First-principles data

According to a mean-field microkinetic model on optB88-vdW//rev-vdW-DF2 (worse than guessing on published processes), thermal ALD of IrSi on Si-terminated IrSi(011) (axes b < a < c) from IrCp(CO)2, then Si2Cl6, then H2 (doses: 10 Pa for 2 s then 100 Pa for 10 s then 100 Pa for 10 s, with 5 s purges) (remark: this model missed its lab check; growth from the precursor alone may be false; the precursor already loosens a ligand as it lands; the model has no sink for the precursor's carbon, so any that stays limits growth; no growth of IrSi, with solid C favoured; that may be false, as this functional puts deposition too far uphill) has a net growth per cycle of iridium at a deposition temperature of 100 °C of 0.00 atoms/nm² and a net growth per cycle of silicon at a deposition temperature of 100 °C of 0.00 atoms/nm².
According to ωB97M-V//ωB97X-D3(BJ), gaseous MoCp2 (name: bis(cyclopentadienyl)molybdenum) has a ΔE$_{relax}$ (cation, neutral geometry → cation geometry) of -0.14 eV and an anion relaxation energy (E$_{relaxed}$ − E$_{neutral}$ geometry) of -0.07 eV.
At the scalar-relativistic MP2 level, an isolated Zn⁰–Cs⁰ atom pair (CM-frame energies, classical scattering off the repulsive wall of the lowest electronic state found) (remark: not checked against measurements) shows a diffusion cross section at 100 eV of 4.69 Å², a diffusion cross section at 300 eV of 2.92 Å², a diffusion cross section at 1000 eV of 1.64 Å² and a diffusion cross section at 3000 eV of 0.862 Å².
According to HSE06//r2SCAN+rVV10, the reaction OH(surface) + HCl(g) → Cl(surface) + H2O(g) on 4H-SiC(0001) surface with one OH on every topmost Si atom, after substitution of Cl for 1.0 OH per nm² (0.98 nm^2 surface supercell) (remark: r2SCAN+rVV10 missed its lab check on metals; on the hexagonally stacked one of this polytype's two terraces; the starting surface has a lower form) has a mean energy change of the reaction on going from zero to this coverage of 0.43 eV.